First-principles data

freestanding (001)-oriented antipolar Pbca ZrO2 thin film with a thickness of 2 cation layers, indices in the a, b, c = 10.1, 5.3, 5.1 Å setting, adsorbate-free by PBEsol on r2SCAN+rVV10 geometries (remark: not checked against measurements) -> total energy of the corresponding bulk phase relative to the bulk m-phase (P21/c) 41.0 meV per cation